DFT results

[EAM (force field)] Al10CuTa [R-3], +2% uniaxial strain along [0001], other dimensions held (remark: doubtful: it relaxed to a cell whose proportions differ from the given one's by over 8%): strain energy per atom = 2.249 meV per atom, uniaxial stress σ (positive in tension) = 2.129 GPa
[PET-OMat-S (machine-learned potential)] Pd5Ca [P6/mmm], +1.5% shear strain between [11-20] and [0001]: strain energy per atom = 0.581 meV per atom, τ = 0.681 GPa
[MACE-MPA-0 (machine-learned potential)] In4Ga3AlN8 [P-4], +3% biaxial strain in the (001) plane: strain energy per atom = 10.62 meV per atom, average in-plane stress (tensile positive) = 4.134 GPa
[PET-OMat-S (machine-learned potential)] Ni5PdPt3Fe3 [Pm], +1.5% uniaxial strain along [100]: strain energy per atom = 1.810 meV per atom, uniaxial stress σ (positive in tension) = 2.923 GPa